Computed values

According to r2SCAN on HSE06 geometries, a substitutional Hf impurity at the Al site neighboring a substitutional La impurity at the Al site (HfAl–LaAl) in alpha-Al2O3 in No. 167 (charge 0, spin 1/2, about C3 symmetry, nucleus: Al with 6 O at 1.82 to 1.99 Å, 2.89 Å from the atom with the most spin, mean of 3 alike) (remark: the isotropic part lacks core polarization) has a ²⁷Al Fermi contact coupling A_iso of 5.13 MHz and a ²⁷Al anisotropic hyperfine constant b (A∥ = a + 2b) of 0.41 MHz.
According to PBEsol, Ce-alloyed polar Pca2₁ HfO2 with Ce on 12.5% of cation sites ((001) film, +2% biaxial strain, Hf28Ce4O64 SQS cell, homogeneous polarization switching via Pbcm with O crossing the cation planes) (remark: the same calculation in r2SCAN+rVV10 missed its lab check; real films switch at far lower fields) has an Ec,int from the path's maximum slope, forward direction of 15.8 MV/cm and an intrinsic Ec from the steepest slope of the path (backward) of 15.7 MV/cm.
At the r2SCAN level, a Ga atom (bonded to 4 O at 1.85 to 1.89 Å) in amorphous Ga-Zn oxide (Ga:Zn = 1:1) (defect-free, quenched sample 8) (remark: such values missed their lab check; a learned potential made the glass) shows a ⁷¹Ga quadrupolar coupling constant C_Q of 8.6 MHz and an electric field gradient asymmetry parameter of 0.62.
According to PBEsol, adsorbed C* on the (111) facet of Ir in No. 225 (fcc-site C* at the step with bonds to 2 Ir(edge) and 1 Ir(terrace), 1 C* per 8.1 Å of close-packed B step (triangular microfacet), unreconstructed vicinal (332), 12.5 Å terraces) has a height relative to the unrelaxed step edge of 1.10 Å, a lateral distance from the unrelaxed step edge (positive towards the lower terrace) of -0.66 Å and a nearest C–Ir separation of 1.92 Å.
According to r2SCAN, a freestanding 0.65-nm-thick (11-20)-oriented thin film of molybdenum phosphide (MoP) in No. 187 (thickness: 4 atomic layers, top-side adsorbate: ordered N at 5.6 atoms/nm², temperature: 300 K, transport direction: [1-100]) (remark: not checked against measurements; magnetic here, unlike the bulk, perhaps spuriously; functionals differ widely on its moments) has a conductance per unit width in the ballistic limit (Fermi energy shifted by -0.2 eV) of 2.27 G₀/nm, a conductance per unit width in the ballistic limit (Fermi energy shifted by -0.1 eV) of 2.38 G₀/nm, a conductance per unit width in the ballistic limit (Fermi energy shifted by +0.1 eV) of 2.30 G₀/nm and a conductance per unit width in the ballistic limit (Fermi energy shifted by +0.2 eV) of 1.90 G₀/nm.
According to PBEsol, the band of the rock of CH3 bonded to three Mo (the lower in wavenumber of 2 such; one mode per cell) at the reacting site after the step OMe* → O* + CH3* (earlier: OMe is adsorbed alone) on bare Mo(110) (1.1 nm² cell) (remark: not checked against measurements; the product may have lower forms) has an out-of-plane IR intensity per cell of 0.0 km/mol.
According to r2SCAN+rVV10, a surface In atom (bonded to 3 As, and to F of the adsorbate; 0.4 Å below the adsorbate-free surface's top heavy atom) beside reacted NF3 (split into F2N (on As) and F (on Ga and In)) on bare In0.5Ga0.5As(110) (coverage 0.69 per nm²) (remark: the alloy is an ordered stand-in; other products may be lower) has a shortest In–As bond of 2.64 Å, a d_max(In–As) of 2.68 Å and a r(In_surf–F_ads) of 2.26 Å.
According to binary-encounter-Bethe (BEB) theory on G0W0 levels//ωB97X-D3(BJ), gaseous AlClI (name: chloroiodoaluminium) (remark: not checked against measurements) has an electron-impact total ionization cross section (TICS) at 70 eV of 12.0 Å², an electron-impact total ionization cross section (TICS) at 100 eV of 11.0 Å², an electron-impact total ionization cross section (TICS) at 200 eV of 7.98 Å², an electron-impact total ionization cross section (TICS) at 500 eV of 4.37 Å² and an electron-impact total ionization cross section (TICS) at 1000 eV of 2.57 Å².
At the TASK on r2SCAN geometries level, 4H-SiC (P63mc) doped with magnesium to 3.0×10²¹ cm⁻³ (6.25% of the silicon sites) (periodically repeated neutral dopants, k site coordinated by 4 C, r2SCAN lattice constants of the pristine host, site symmetry 3m, no SOC) (remark: not checked against measurements; another form is close in energy, and other methods may prefer it; the valence band edge is ill-defined) shows a calculated average energy of the next-to-lowest minority-spin dopant-induced band in the gap, from the valence band edge of 1.24 eV, a calculated bottom of the second-lowest minority-spin impurity band in the gap above the valence band edge of 0.67 eV, a calculated E_max of the second-lowest minority-spin gap-state band above the VB edge of 1.56 eV, a filling of the second-lowest spin-minority impurity band within the gap of 0.0 %, a percentage of the second-lowest minority-spin in-gap impurity band on Mg of 7 % and a weight of the second-lowest minority-spin in-gap impurity band on the atoms neighboring Mg of 70 %.
At the HSE06 level, a substitutional Nb impurity at the Hf site neighboring the N interstitial (Nb_Hf–N_i) in monoclinic HfO2 in No. 14 (charge -1, spin 1/2, about C1 symmetry, nucleus: Hf with 7 O at 2.02 to 2.28 Å, 3.28 Å from the atom with the most spin) (remark: hardly checked against measurements for such a metal; this charge is never the stable one; the isotropic part lacks core polarization) shows a hafnium-177 hyperfine interaction tensor eigenvalue closest to zero of 6.68 MHz, an intermediate-magnitude principal value of the ¹⁷⁷Hf hyperfine tensor of 7.02 MHz and a ¹⁷⁷Hf A-tensor eigenvalue of largest magnitude of 7.59 MHz.
At the r2SCAN ΔSCF on r2SCAN+rVV10 geometries level, an F atom (bonded to C; one of 6 alike) of intact adsorbed hexafluoroacetylacetone (enol) on bare (0001) face of beta-Si3N4 (surface coverage 0.67 nm⁻²) (remark: not checked against measurements; the surface is metastable, as it has a lower form; at best metastable, as a reacted form is lower) shows a F 1s binding energy shift with respect to F bonded to C in Hhfac vapor, average of 6 like atoms of -0.98 eV, an initial-state part of the F 1s shift (relative to F bonded to C in gaseous Hhfac, a mean over 6 such atoms) of 0.15 eV and a final-state (screening) part of the F 1s shift (relative to F bonded to C in gaseous Hhfac, a mean over 6 such atoms) of -1.13 eV.
At the TASK level, vacant P site near the interface of pseudomorphic In0.5Ga0.5P on GaAs(001) (3.5 Å into In0.5Ga0.5P from interface no. 1, site having 2 Ga and 2 In atoms as bonding partners) (remark: one site in one model; shallow levels aren't counted; includes a wider rearrangement of the stack) shows a stable defect charge at EF − EV = 0, with EV that of GaAs of 1 e and a stable defect charge state at EF = EC of GaAs of -3 e.
At the PBEsol on HSE06 geometries level, a substitutional C impurity at the O site neighboring a substitutional Ti impurity at the Zr site (CO–TiZr) in monoclinic ZrO2 in No. 14 (charge +1, spin 1/2, on the O site with 3 Zr at a mean 2.09 Å, about C1 symmetry, nucleus: Zr with 6 O at 2.04 to 2.28 Å and 1 C at 2.39 Å, 2.39 Å from the atom with the most spin) (remark: not checked against measurements; this charge is never the stable one; the sign means little, as η is near 1) shows a CQ(⁹¹Zr) of -25.3 MHz.
According to r2SCAN+rVV10, single Mg adatom on a free-standing pristine InSe monolayer (remark: this method missed its lab check; may not be converged; a lower state that displaces an atom of the sheet isn't counted) has an E_ads at the most favorable site, referenced to the isolated atom, positive for binding of 0.49 eV and a formation energy at the most stable site, referenced to bulk Mg of 1.32 eV.
According to ωB97M-V//ωB97X-D3(BJ), the reactant complex of the gas-phase abstraction Nb(CH3)3Cl2 + NH2 → Nb(CH2)(CH3)2Cl2 + NH3 (doublet) (remark: not checked against measurements) has a relative enthalpy ΔH at 298 K (isolated reactants taken as zero) of -48.9 kJ/mol.
According to PBEsol on HSE06 geometries, substitutional B neighboring substitutional S (BGe–SGe) in alpha-Ge (at the measured lattice, charge 0, spin 1/2, about Cs symmetry, nucleus: Ge with 4 Ge at 2.45 Å, 6.12 Å from the atom with the most spin, mean of 2 alike) has a Voronoi spin population of the atom of 0.017 electrons.
At the PBEsol ΔSCF on r2SCAN+rVV10 geometries level, a C atom (in C12H31MoN4, which has no bond to the surface; bonded to 3 H and N; C-N 1.45 Å) of reacted Mo(NtBu)2(NMe2)2 (turned into C12H31MoN4 (with H from the slab, with no bond to the surface)) on Ru(0001), with a full layer of H in fcc hollows (coverage 0.63 per nm²) (remark: not checked against measurements; other products may be lower; a charge-transfer final state, so the main line may lie higher) shows a core-level C 1s binding-energy shift (relative to C bonded to 3 H and N in gaseous Mo(NtBu)2(NMe2)2, after adding the adsorbate-free surface's work function) of 0.12 eV.
At the r2SCAN level, Ag-doped tetragonal (P42/nmc) HfO2 with Ag on 6.25% of cation sites and compensating vacancies on 4.69% of O sites (zero pressure, one Hf30Ag2O61 SQS) (remark: not checked against measurements; the tetragonal cell is distorted, and is tetragonal only on average) shows an average ion-clamped dielectric constant ε∞ of 4.67.
At the rev-vdW-DF2 level, an ordered monolayer of the sulfonic acid C6H6O3S (R-SO3H → RSO3* + ½ H2, R = phenyl) on bare RuAl(110) (remark: not checked against measurements; r2SCAN+rVV10's magnetism here may be an artefact; a small difference, which magnifies errors; at one density or more, a ring has leant over, and binds through its carbons) shows a ΔE per added molecule (3.19 → 3.99 molecules/nm², ΔE < 0 favorable) of -1.6 eV.
According to HSE06 ΔSCF on r2SCAN+rVV10 geometries, a surface Al atom (bonded to 3 N, and to C of the adsorbate; level with the adsorbate-free surface's top heavy atom; one of 2 alike) beside adsorbed HfCp(NMe2)3 (with a ligand detached from its metal) on clean AlN(10-10) surface (surface coverage 0.59 nm⁻²) (remark: its lab check passed, but had no case like this; partly dissociated, with a bond stretched by over 18%; at best metastable, as a reacted form is lower) has a XPS chemical shift of Al 2p3/2 from the substrate component of 0.17 eV.
According to r2SCAN+rVV10//rev-vdW-DF2, the reaction AlF3* → AlF2* + F* on Al-terminated Al3Ta(110) precovered with 8.6 C per nm² (1.4 nm² cell) (remark: the same calculation in rev-vdW-DF2 missed its lab check on clean surfaces' barriers; the layer has a lower arrangement that the search missed; the surface itself rearranges; counts from the reactant's rearranged layer; the top may be too high, as its layer is in a higher form than the reactant's; may include a further rebuilding of the surface; it binds differently on the clean surface) has a change in transition-state energy from the clean surface, with both energies relative to the gas of -1.11 eV.
At the ωB97M-V/SMD//B3LYP-D4 level, the aqueous cleavage of the Ge-N bond of GeF3-NH2 (a cluster model of the oxidised surface of a nitride of Ge) by HF2⁻ (3 further explicit waters, etchant at 1 mol/L, associative path) (remark: this method missed its lab check; no saddle was found, so a constrained structure stands in for it) shows a ΔE_elec of TS1 (Ge-O formation) vs. separated reactants of -28.8 kJ/mol.
At the transition-state theory on r2SCAN+rVV10 level, the etch step (*Ge)(*Si)(*SiH)GeH + HF(g) → (*Ge)(*Si)GeHF + *SiH2 (HF breaking the Ge-Si dimer bond) on Si0.5Ge0.5(100)-(2×1), with one H on each dimer atom (at the Ge that starts bonded to H at 1.54, Si at 2.40, Si at 2.46 and Ge at 2.44 Å, whose 2.46 Å bond breaks, 1.22 nm² cell) (remark: this method missed its lab check on barriers; one random arrangement of the alloy) shows a common logarithm of the rate in s⁻¹ per empty site for crossing the barrier from the gas at 1 Torr and 25 °C of -18.4, a common logarithm of the rate in s⁻¹ per empty site for crossing the barrier from the gas at 1 Torr and 250 °C of -9.0, a common logarithm of the rate in s⁻¹ per empty site for crossing the barrier from the gas at 1 Torr and 600 °C of -3.9, a log10 of the forward rate constant (s⁻¹) at 25 °C, starting from the adsorbed reactant of -12.8 and a log10 of the forward rate constant (s⁻¹) at 250 °C, starting from the adsorbed reactant of -2.0.
According to HSE06, substitutional Pt neighboring substitutional Sb (PtSi–SbSi) in c-Si (lowest-energy configuration for each charge state) (remark: the spin is unsure) has a relaxation volume in charge state -1 with the Fermi level at the valence band maximum of 10.3 Å³, a relaxation volume ΔV_rel of the -1 charge state, Fermi energy at the conduction band edge of 13.1 Å³, a minimum dE_f/dε over defect orientations for biaxial tensile strain in the (001) plane, q = -1, EF at the VBM of -205 meV/%, a max. slope of formation energy vs. (001) biaxial tensile strain across orientational variants of the defect, q = -1, EF = VBM of -16 meV/%, a rate of change of the formation energy with uniaxial-stress tensile strain along [110], q = -1, Fermi energy at the valence band edge, lowest value over orientations of -112 meV/% and a strain coefficient of the formation energy (tension positive) for uniaxial loading along [110] with free lateral relaxation, most positive over orientations, charge -1, Fermi level at EV of 34 meV/%.
At the r2SCAN level, an O atom (bonded to 4 In at 2.06 to 2.46 Å) in amorphous In-Zn-O with In:Zn = 5:1 (quenched, defect-free, sample ID 5) (remark: such values missed their lab check; a learned potential made the glass) shows a ¹⁷O C_Q of -3.24 MHz and an electric field gradient asymmetry parameter of 0.85.
At the PBEsol on r2SCAN geometries level, the Ge interstitial (Ge_i) in nickel silicide (Ni2Si) in No. 62 (remark: not checked against measurements; it pushes an atom of Si off its site) shows a heat of solution of Ge from bulk germanium of 4.07 eV.
According to r2SCAN with a full core hole, an O atom (neighbours Ga at 1.89 Å (which has 5 O), Zn at 2.12 Å (5 O), In at 2.24 Å (6 O), In at 2.33 Å (6 O)) in a-In–Ga–Zn–O with cation ratio In:Ga:Zn = 2:3:1 (quenched sample no. 3, free of defects, convolved with a 1 eV broadening function, energies calibrated on the observed peak of ZnO) (remark: not checked against measurements; a learned potential made the glass) has a cross section at the 1st of 2 maxima in the O K-edge NEXAFS spectrum of 1.07 Mb and a X-ray absorption cross-section σ at the 2nd of 2 O K-edge peaks of 1.01 Mb.
At the r2SCAN level, an O atom (bonded to 3 In and 1 Zn at 1.95 to 2.26 Å) in amorphous In-Zn-O with In:Zn = 2:1 (quenched, defect-free, sample ID 6) (remark: such values missed their lab check; a learned potential made the glass) shows a ¹⁷O C_Q of 2.15 MHz and an electric field gradient asymmetry parameter of 0.73.
According to HISS, tungsten substituting for zinc together with added hydrogen near the amorphous HfO2/amorphous InGaZn4O7 interface (d_int = 2.7 Å (in a-InGaZn4O7, from interface #1)) (remark: one site in one model; includes a wider rearrangement of the stack; an unsure charge correction; its depth differs with its charge; not checked against measurements) has an Eb(H) at constant q = +4 (vs. free H atom, Eb > 0 means bound) of 2.57 eV, a H binding energy with EF at the valence band edge of a-InGaZn4O7 (free-atom reference, positive = bound) of 5.32 eV and an energy released on binding a free H atom, with the Fermi level at mid-gap of amorphous InGaZn4O7 of 3.62 eV.
At the PW6B95-D3(BJ)//ωB97X-D3(BJ) level, the homogeneous gas-phase protolytic reaction between PtCl2(CO)2 and HBr producing PtBrCl(CO)2 and HCl (remark: the same calculation in ωB97M-V missed its lab check on activation energies) shows an enthalpy barrier at 298 K with respect to the free reactants on the singlet potential energy surface of 55.7 kJ/mol.
According to PBEsol + non-self-consistent spin-orbit coupling on rescaled r2SCAN geometries, a freestanding 1.34-nm-thick (0001)-oriented thin film of Re in No. 194 (conduction along [1-100] at 300 K, 6 atomic planes thick) (remark: not checked against measurements) has a conductance per unit width in the ballistic limit (Fermi energy shifted by -0.2 eV) of 21.4 G₀/nm, a conductance per unit width in the ballistic limit (Fermi energy shifted by -0.1 eV) of 21.0 G₀/nm, a conductance per unit width in the ballistic limit (Fermi energy shifted by +0.1 eV) of 17.3 G₀/nm and a conductance per unit width in the ballistic limit (Fermi energy shifted by +0.2 eV) of 16.3 G₀/nm.
According to r2SCAN+rVV10, the reaction Si-O + H2 → Si-H + H-O of one molecule with one Si-O bond in amorphous SiO_x (x = 1.5) in a supercell of composition Si44O66 (at one 1.65 Å bond picked for a low product, with the attacked Si bonded to 2 O and 2 Si, and the leaving O to 2 Si at an angle of 153° to the bond, at the transition state) (remark: the glass is a bond-switching model) has an imaginary frequency (rest of the glass fixed) of 986 cm⁻¹, a Si–O distance (attacked atom to leaving atom) of 1.95 Å, an internuclear distance r between the target silicon and the molecule's hydrogen atom that attacks it of 1.68 Å, an attacking hydrogen–transferred hydrogen separation of 1.14 Å and a distance d(O–H) between the leaving and transferred atoms of 1.13 Å.